First-principles data

oxygen vacancy, low-density amorphous InGaZnO₄, 5.53 g/cc (model 1 (168 atoms/cell)) was studied in DD-PBE0 (remark: a learned potential made the glass; not checked against measurements), where its percolation threshold energy for long-range hopping above the most stable site, charge state +2 equals 1.56 eV.
Within LDA, Pca2₁ ZrO₂ with 3.12% Ba on cation sites, compensated by vacancies on 1.56% of O sites (polar-phase (111) in-plane lattice, ε_∥ = +1%, this phase in its lowest-energy epitaxial orientation, single quasirandom Zr₃₁BaO₆₃ supercell) (remark: not checked against measurements) is found to have a short lattice constant of the pseudocubic cell of 5.038 Å, a length of the middle pseudocubic axis of 5.069 Å and a length of the longest pseudocubic cell edge of 5.254 Å.